Computed values

Formula, Symmetry, Case, Functional, Remark, E_form [eV]
KInSbH, "R3m, rhombohedral", "v_Sb^{0} center, relative to the pure elements, supercell of 52 atoms", r2SCAN, -, 2.47
Hf2Pt9Bi, "P4/mmm, tetragonal", "Hf_Pt^{0} center (site 3 of 4), relative to the pure elements, supercell of 24 atoms", HSE06, doubtful: it includes the strain energy of another functional's geometry, 1.20
Cd5Zn2S7, "Cm, monoclinic", "v_Cd^{0} center (site 3 of 5), relative to the pure elements, supercell of 28 atoms", SCAN, doubtful: it includes the strain energy of another functional's geometry, 4.40
Sn3O4, "Pbam, orthorhombic", "v_Sn^{0} center (6-fold site), tin-rich, 42 atoms/cell", PET-OMAD-S (machine-learned potential), doubtful: it relaxed to a cell whose proportions differ from the given one's by over 8%, 4.49
Ag5Pb2O6, "P-31m, trigonal", "B_i^{0} center, relative to the pure elements, supercell of 26 atoms", HSE06, doubtful: it includes the strain energy of another functional's geometry, -3.75
La4Rh3, "I-43d, cubic", "v_La^{0} center, lanthanum-rich, 28 atoms/cell", PBEsol, -, 2.61
AgCr4AlS8, "F-43m, cubic", "Al_Cr^{0} center, relative to the pure elements, supercell of 28 atoms", HSE06, not the ground state; doubtful: it includes the strain energy of another functional's geometry, -0.28
CaCoOS, Cmc21, "neutral Co interstitial, 32-atom cell, from the pure elements", HSE06, -, 2.15
Tl6SI4, "P4/mnc, tetragonal", "v_I^{0} center, relative to the pure elements, supercell of 44 atoms", r2SCAN+rVV10, "doubtful: a missing or small moment may come from starting with too little spin, or none", 3.22
Ta4CoP, I422, "neutral P vacancy, 24-atom cell, from the pure elements", MACE-MPA-0 (machine-learned potential), -, 4.54
In8P6AsSb, "Amm2, orthorhombic", "Sb_In^{0} center (next to 1 As, 2 P and 1 Sb), relative to the pure elements, supercell of 32 atoms", optB86b-vdW, doubtful: it includes the strain energy of another functional's geometry, 1.77
WMo5Ir4Pt2, "Pmm2, orthorhombic", "Pt_Mo^{0} center (site 3 of 5), relative to the pure elements, supercell of 48 atoms", SevenNet-l3i5 (machine-learned potential), -, -0.26
Ca2YAgSe4, "P2/m, monoclinic", "Ag_Ca^{0} center (site 1 of 2), relative to the pure elements, supercell of 32 atoms", HSE06, doubtful: it includes the strain energy of another functional's geometry, 4.88
MgNiSi, "I4/mmm, tetragonal", "v_Si^{0} center, relative to the pure elements, supercell of 30 atoms", BEEF-vdW, doubtful: it includes the strain energy of another functional's geometry, 1.42
Sc4Rh5In, "P4/mmm, tetragonal", "v_Rh^{0} center (next to 6 Rh and 8 Sc), relative to the pure elements, supercell of 40 atoms", r2SCAN, -, 2.71
TiSi3O8, "Pmmm, orthorhombic", "v_O^{0} center (site 4 of 4), relative to the pure elements, supercell of 36 atoms", r2SCAN, -, 5.33